DFT results

YCu₂AlGe (space group I4mm) by DFT (r2SCAN) => reflectance at a wavelength of 450 nm 43 %, reflectance at a wavelength of 550 nm 47 %, reflectance at a wavelength of 633 nm 49 %, reflectance at a wavelength of 650 nm 49 %
PtAuIn4 (space group P4/mmm) by DFT (r2SCAN) => reflectance at a wavelength of 450 nm 65 %, reflectance at a wavelength of 550 nm 48 %, reflectance at a wavelength of 633 nm 62 %, reflectance at a wavelength of 650 nm 65 %
LaRu₂GeAs (space group I4mm) by DFT (r2SCAN) => reflectance at a wavelength of 450 nm 42 %, reflectance at a wavelength of 550 nm 44 %, reflectance at a wavelength of 633 nm 44 %, reflectance at a wavelength of 650 nm 43 %
TiReSi (space group P-62m) by DFT (r2SCAN) => reflectance at a wavelength of 450 nm 56 %, reflectance at a wavelength of 550 nm 59 %, reflectance at a wavelength of 633 nm 57 %, reflectance at a wavelength of 650 nm 56 %
ZrMoFe₄ (space group F4̄3m) by DFT (r2SCAN) => reflectance at a wavelength of 450 nm 58 %, reflectance at a wavelength of 550 nm 60 %, reflectance at a wavelength of 633 nm 60 %, reflectance at a wavelength of 650 nm 61 %
YRh2Sn (space group P4/mmm) by DFT (r2SCAN) => reflectance at a wavelength of 450 nm 42 %, reflectance at a wavelength of 550 nm 56 %, reflectance at a wavelength of 633 nm 55 %, reflectance at a wavelength of 650 nm 54 %
MoPt₂Zn (space group P4/mmm) by DFT (r2SCAN) => reflectance at a wavelength of 450 nm 57 %, reflectance at a wavelength of 550 nm 56 %, reflectance at a wavelength of 633 nm 59 %, reflectance at a wavelength of 650 nm 60 %
Sr3Fe2NbO9 (space group P-3m1) by r²SCAN+U => reflectance at a wavelength of 450 nm 19 %, reflectance at a wavelength of 550 nm 14 %, reflectance at a wavelength of 633 nm 12 %, reflectance at a wavelength of 650 nm 12 %